DFT results

We ran r2SCAN+rVV10 on the band of the rock of CH3 bonded to Si (the highest in wavenumber of 3 such; 3 modes per cell) at the reacting site after the step Si-H* + SiMe3(NMe2) → Si-SiMe3* + HNMe2 on Si(111) with 100% of its topmost atoms present as Si–H (one H each) (A_cell = 1.2 nm²) (remark: the product may have lower forms) and found that its harmonic vibrational frequency of the band's lowest mode is 847 cm-1 and its maximum harmonic wavenumber among the band's modes is 851 cm-1. When the band of the bend of OH bonded to Si (mixed with the Si-O stretch of OH bonded to Si; the lower in wavenumber of 2 such; 3 modes per cell) at the reacting site before the step O-H* + Si(nPr)Cl3 → O-SiCl3* + C3H8 on α-cristobalite SiO2(101) with 4.9 single silanols per nm² (1.6 nm² cell) is calculated with r2SCAN+rVV10 (remark: such values missed their lab check in r2SCAN+rVV10), the harmonic vibrational frequency of the band's lowest mode is 901 cm-1, the maximum harmonic wavenumber among the band's modes is 915 cm-1, the ω_harm for an E-field along the surface normal is 915 cm-1 and the harmonic wavenumber ν̃ probed by an in-plane electric field is 909 cm-1.